{"compound": "fluorinated wurtzite ZnO (10-10) surface with an F coverage of 11.9 nm⁻²", "system": "ligand transfer F* + CF3COOH → CF3COO* + HF, which hands CF3COO to a top Zn atom (originally bonded to 4 F and 1 O), 1.34 nm² supercell", "method": "r2SCAN+rVV10", "remark": "the saddle may be that of another motion; the surface is metastable, as it has a lower form", "oxygen-zinc distance in the transition-state geometry, for the bond that forms [angstrom]": 1.95, "hydrogen-fluorine distance in the transition-state geometry, for the bond that forms [angstrom]": 1.04, "H-O separation at the saddle point (bond broken in the reaction) [angstrom]": 1.34, "r‡(F-Zn), shorter of two cleaved bonds [angstrom]": 2.01, "r‡(F-Zn), longer of two cleaved bonds [angstrom]": 4.08, "lower bound on the imaginary frequency of the transition state [cm-1]": 25}